Simulation summary

According to r²SCAN, Y6In2Ga in P-62m has a number of electrons in occupied 4s states per Ga atom of 1.2, a barycentre of the filled part of the Ga 4s band referenced to the Fermi energy of -6.12 eV, a number of electrons in occupied 4p states per Ga atom of 2.7 and a barycentre of the filled part of the Ga 4p band referenced to the Fermi energy of -1.41 eV.
At the r²SCAN level, Y3Mg3PdCuAg in No. 174 shows a number of electrons in occupied 4d states per Ag atom of 9.8 and a barycentre of the filled part of the Ag 4d band referenced to the Fermi energy of -5.38 eV.
According to r²SCAN, Au2PdAl in No. 69 has a number of electrons in occupied 5d states per Au atom of 9.7, a barycentre of the filled part of the Au 5d band referenced to the Fermi energy of -5.03 eV, a number of electrons in occupied 4d states per Pd atom of 9.4, a barycentre of the filled part of the Pd 4d band referenced to the Fermi energy of -3.15 eV, a number of electrons in occupied 3p states per Al atom of 2.3 and a barycentre of the filled part of the Al 3p band referenced to the Fermi energy of -4.49 eV.
At the r2SCAN+rVV10 level, La4CoN in No. 12 shows a number of electrons in occupied 2p states per N atom of 3.9 and a barycentre of the filled part of the N 2p band referenced to the Fermi energy of -3.24 eV.
According to r²SCAN, Ho(SeO3)Cl in No. 62 has a number of electrons in occupied 5d states per Ho atom of 1.2, a centre of gravity of the occupied Ho 5d states with respect to the top of the valence band of -2.69 eV, a number of electrons in occupied 4p states per Se atom of 2.1, a centre of gravity of the occupied Se 4p states with respect to the top of the valence band of -4.56 eV, a number of electrons in occupied 3p states per Cl atom of 5.5 and a centre of gravity of the occupied Cl 3p states with respect to the top of the valence band of -1.15 eV.
At the r2SCAN+rVV10 level, Ni2CrTe3 in P21/m shows a number of electrons in occupied 3d states per Ni atom of 8.9, a barycentre of the filled part of the Ni 3d band referenced to the Fermi energy of -2.14 eV, a number of electrons in occupied 3d states per Cr atom of 5.0, a barycentre of the filled part of the Cr 3d band referenced to the Fermi energy of -2.14 eV, a number of electrons in occupied 5s states per Te atom of 1.8 and a barycentre of the filled part of the Te 5s band referenced to the Fermi energy of -11.67 eV.
At the r²SCAN level, La2RhAgIn in No. 11 shows a number of electrons in occupied 4d states per Ag atom of 9.7, a barycentre of the filled part of the Ag 4d band referenced to the Fermi energy of -5.13 eV, a number of electrons in occupied 5s states per In atom of 1.2, a barycentre of the filled part of the In 5s band referenced to the Fermi energy of -5.65 eV, a number of electrons in occupied 5p states per In atom of 2.2 and a barycentre of the filled part of the In 5p band referenced to the Fermi energy of -2.36 eV.
According to r2SCAN+rVV10, La6Au2ON in No. 14 has a number of electrons in occupied 2p states per O atom of 4.8, a barycentre of the filled part of the O 2p band referenced to the Fermi energy of -5.13 eV, a number of electrons in occupied 2p states per N atom of 3.9 and a barycentre of the filled part of the N 2p band referenced to the Fermi energy of -3.18 eV.
According to r²SCAN, Ni4Rh7Ir in No. 2 has a number of electrons in occupied 3d states per Ni atom of 8.7, a barycentre of the filled part of the Ni 3d band referenced to the Fermi energy of -2.12 eV, a number of electrons in occupied 4d states per Rh atom of 8.2, a barycentre of the filled part of the Rh 4d band referenced to the Fermi energy of -3.09 eV, a number of electrons in occupied 5d states per Ir atom of 7.8 and a barycentre of the filled part of the Ir 5d band referenced to the Fermi energy of -3.65 eV.
At the r²SCAN level, Zr3Co8Ni in No. 160 shows a number of electrons in occupied 4d states per Zr atom of 3.2, a barycentre of the filled part of the Zr 4d band referenced to the Fermi energy of -2.71 eV, a number of electrons in occupied 3d states per Co atom of 7.8, a barycentre of the filled part of the Co 3d band referenced to the Fermi energy of -2.66 eV, a number of electrons in occupied 3d states per Ni atom of 8.8 and a barycentre of the filled part of the Ni 3d band referenced to the Fermi energy of -1.74 eV.
At the r²SCAN level, Cu6Zn8Ge in No. 148 shows a number of electrons in occupied 3d states per Cu atom of 9.8, a barycentre of the filled part of the Cu 3d band referenced to the Fermi energy of -3.52 eV, a number of electrons in occupied 3d states per Zn atom of 10, a barycentre of the filled part of the Zn 3d band referenced to the Fermi energy of -7.41 eV, a number of electrons in occupied 4s states per Ge atom of 1.7 and a barycentre of the filled part of the Ge 4s band referenced to the Fermi energy of -8.96 eV.
According to r²SCAN, Gd4PtCd in No. 216 has a number of electrons in occupied 5d states per Gd atom of 2.2, a barycentre of the filled part of the Gd 5d band referenced to the Fermi energy of -1.67 eV, a number of electrons in occupied 4f states per Gd atom of 7.0, a barycentre of the filled part of the Gd 4f band referenced to the Fermi energy of -5.65 eV, a number of electrons in occupied 5d states per Pt atom of 8.9 and a barycentre of the filled part of the Pt 5d band referenced to the Fermi energy of -3.89 eV.
At the r2SCAN+rVV10 level, Cd3AsCl3 in No. 62 shows a number of electrons in occupied 4d states per Cd atom of 10, a centre of gravity of the occupied Cd 4d states with respect to the top of the valence band of -7.54 eV, a number of electrons in occupied 4s states per As atom of 1.8, a centre of gravity of the occupied As 4s states with respect to the top of the valence band of -9.52 eV, a number of electrons in occupied 4p states per As atom of 4.5 and a centre of gravity of the occupied As 4p states with respect to the top of the valence band of -0.92 eV.
According to r²SCAN, BiGeSbO6 in No. 149 has a number of electrons in occupied 2p states per O atom of 5.0 and a centre of gravity of the occupied O 2p states with respect to the top of the valence band of -3.18 eV.
According to r²SCAN, Y3Ru3Al in No. 63 has a number of electrons in occupied 4d states per Y atom of 1.9, a barycentre of the filled part of the Y 4d band referenced to the Fermi energy of -2.11 eV, a number of electrons in occupied 4d states per Ru atom of 7.5, a barycentre of the filled part of the Ru 4d band referenced to the Fermi energy of -2.15 eV, a number of electrons in occupied 3p states per Al atom of 2.1 and a barycentre of the filled part of the Al 3p band referenced to the Fermi energy of -2.64 eV.
According to r2SCAN+U, Sr2FeVO6 in P4/mmm has a number of electrons in occupied 3d states per Fe atom of 5.7, a barycentre of the filled part of the Fe 3d band referenced to the Fermi energy of -5.74 eV, a number of electrons in occupied 3d states per V atom of 2.9, a barycentre of the filled part of the V 3d band referenced to the Fermi energy of -4.78 eV, a number of electrons in occupied 2p states per O atom of 5.1 and a barycentre of the filled part of the O 2p band referenced to the Fermi energy of -3.23 eV.
At the r²SCAN level, Y5RuZn4 in No. 123 shows a number of electrons in occupied 4d states per Y atom of 2.4, a barycentre of the filled part of the Y 4d band referenced to the Fermi energy of -1.76 eV, a number of electrons in occupied 4d states per Ru atom of 7.5, a barycentre of the filled part of the Ru 4d band referenced to the Fermi energy of -1.70 eV, a number of electrons in occupied 3d states per Zn atom of 9.9 and a barycentre of the filled part of the Zn 3d band referenced to the Fermi energy of -7.20 eV.
At the r²SCAN level, SrCu2Al in No. 194 shows a number of electrons in occupied 3d states per Cu atom of 9.8, a barycentre of the filled part of the Cu 3d band referenced to the Fermi energy of -3.27 eV, a number of electrons in occupied 3p states per Al atom of 3.1 and a barycentre of the filled part of the Al 3p band referenced to the Fermi energy of -2.40 eV.
According to r²SCAN, K3BS3O12 in No. 73 has a number of electrons in occupied 3p states per K atom of 6.0, a centre of gravity of the occupied K 3p states with respect to the top of the valence band of -10.91 eV, a number of electrons in occupied 2p states per B atom of 1.1, a centre of gravity of the occupied B 2p states with respect to the top of the valence band of -7.80 eV, a number of electrons in occupied 3p states per S atom of 1.3 and a centre of gravity of the occupied S 3p states with respect to the top of the valence band of -6.33 eV.
According to r2SCAN+rVV10, C20H20CuN10O8 in No. 2 has a number of electrons in occupied 3d states per Cu atom of 9.2, a centre of gravity of the occupied Cu 3d states with respect to the top of the valence band of -2.57 eV, a number of electrons in occupied 2p states per C atom of 2.7, a centre of gravity of the occupied C 2p states with respect to the top of the valence band of -5.05 eV, a number of electrons in occupied 2p states per O atom of 4.6 and a centre of gravity of the occupied O 2p states with respect to the top of the valence band of -4.02 eV.
According to r²SCAN, Fe5CoIr6 in No. 12 has a number of electrons in occupied 3d states per Fe atom of 6.5, a barycentre of the filled part of the Fe 3d band referenced to the Fermi energy of -3.63 eV, a number of electrons in occupied 3d states per Co atom of 7.5, a barycentre of the filled part of the Co 3d band referenced to the Fermi energy of -3.66 eV, a number of electrons in occupied 5d states per Ir atom of 8.1 and a barycentre of the filled part of the Ir 5d band referenced to the Fermi energy of -3.36 eV.
According to r2SCAN+rVV10, GaSI in No. 29 has a number of electrons in occupied 4s states per Ga atom of 1.0, a centre of gravity of the occupied Ga 4s states with respect to the top of the valence band of -7.66 eV, a number of electrons in occupied 4p states per Ga atom of 1.7, a number of electrons in occupied 3p states per S atom of 4.5, a number of electrons in occupied 5p states per I atom of 5.2 and a centre of gravity of the occupied I 5p states with respect to the top of the valence band of -1.28 eV.
At the r²SCAN level, phenakite-type FLiBe shows a number of electrons in occupied 2p states per F atom of 5.7 and a centre of gravity of the occupied F 2p states with respect to the top of the valence band of -1.38 eV.
According to r²SCAN, La3Ag3Ga in C2/m has a number of electrons in occupied 5d states per La atom of 2.2, a barycentre of the filled part of the La 5d band referenced to the Fermi energy of -1.65 eV, a number of electrons in occupied 4f states per La atom of 0.1, a barycentre of the filled part of the La 4f band referenced to the Fermi energy of -1.44 eV, a number of electrons in occupied 4d states per Ag atom of 9.7 and a barycentre of the filled part of the Ag 4d band referenced to the Fermi energy of -5.17 eV.
According to r²SCAN, TiVCAs in No. 186 has a number of electrons in occupied 3d states per Ti atom of 2.9, a barycentre of the filled part of the Ti 3d band referenced to the Fermi energy of -2.82 eV, a number of electrons in occupied 3d states per V atom of 3.9, a barycentre of the filled part of the V 3d band referenced to the Fermi energy of -2.61 eV, a number of electrons in occupied 2p states per C atom of 3.4 and a barycentre of the filled part of the C 2p band referenced to the Fermi energy of -3.90 eV.
According to r²SCAN, TlAgSeO4 in No. 82 has a number of electrons in occupied 6s states per Tl atom of 1.9, a centre of gravity of the occupied Tl 6s states with respect to the top of the valence band of -3.38 eV, a number of electrons in occupied 6p states per Tl atom of 0.6, a centre of gravity of the occupied Tl 6p states with respect to the top of the valence band of -3.11 eV, a number of electrons in occupied 4d states per Ag atom of 9.8 and a centre of gravity of the occupied Ag 4d states with respect to the top of the valence band of -1.85 eV.
According to r²SCAN, Sr3La4O9 in R3 has a number of electrons in occupied 5d states per La atom of 1.3, a centre of gravity of the occupied La 5d states with respect to the top of the valence band of -1.78 eV, a number of electrons in occupied 4f states per La atom of 0.2, a centre of gravity of the occupied La 4f states with respect to the top of the valence band of -0.97 eV, a number of electrons in occupied 2p states per O atom of 4.9 and a centre of gravity of the occupied O 2p states with respect to the top of the valence band of -1.23 eV.
At the r2SCAN+rVV10 level, Rb4AgAuSb2 in C2/m shows a number of electrons in occupied 4p states per Rb atom of 6.0, a centre of gravity of the occupied Rb 4p states with respect to the top of the valence band of -12.00 eV, a number of electrons in occupied 4d states per Ag atom of 9.9, a centre of gravity of the occupied Ag 4d states with respect to the top of the valence band of -3.97 eV, a number of electrons in occupied 5d states per Au atom of 9.8 and a centre of gravity of the occupied Au 5d states with respect to the top of the valence band of -3.48 eV.
At the r²SCAN level, La3In3AlGe2 in P-62m shows a number of electrons in occupied 5p states per In atom of 1.9, a barycentre of the filled part of the In 5p band referenced to the Fermi energy of -3.21 eV, a number of electrons in occupied 3p states per Al atom of 2.0, a barycentre of the filled part of the Al 3p band referenced to the Fermi energy of -3.55 eV, a number of electrons in occupied 4s states per Ge atom of 1.4 and a barycentre of the filled part of the Ge 4s band referenced to the Fermi energy of -8.55 eV.
At the r2SCAN+rVV10 level, Cs3Cu2I5 in No. 62 shows a number of electrons in occupied 5p states per Cs atom of 6.0, a centre of gravity of the occupied Cs 5p states with respect to the top of the valence band of -8.32 eV, a number of electrons in occupied 3d states per Cu atom of 9.9, a centre of gravity of the occupied Cu 3d states with respect to the top of the valence band of -1.19 eV, a number of electrons in occupied 5p states per I atom of 5.6 and a centre of gravity of the occupied I 5p states with respect to the top of the valence band of -2.30 eV.
At the r2SCAN+rVV10 level, CsBa2I5 in No. 71 shows a number of electrons in occupied 5p states per Cs atom of 6.0, a centre of gravity of the occupied Cs 5p states with respect to the top of the valence band of -7.87 eV, a number of electrons in occupied 5p states per Ba atom of 6.0, a centre of gravity of the occupied Ba 5p states with respect to the top of the valence band of -12.37 eV, a number of electrons in occupied 5p states per I atom of 5.7 and a centre of gravity of the occupied I 5p states with respect to the top of the valence band of -1.37 eV.
At the r2SCAN+rVV10 level, C7H9AgF4O4S2 in No. 2 shows a number of electrons in occupied 2p states per O atom of 4.6, a centre of gravity of the occupied O 2p states with respect to the top of the valence band of -4.64 eV, a number of electrons in occupied 3p states per S atom of 3.9, a centre of gravity of the occupied S 3p states with respect to the top of the valence band of -3.73 eV, a number of electrons in occupied 2p states per F atom of 5.2 and a centre of gravity of the occupied F 2p states with respect to the top of the valence band of -6.98 eV.